crystal; symmetry; case; functional; mean density of states in a window of roughly ±0.2 eV centred on EF [states/eV per atom]; ⟨vF⟩ [10⁵ m/s]
Mo2NbHf; Pm; on the lattice of TiNbMo2; OFR2; 0.916; 4.708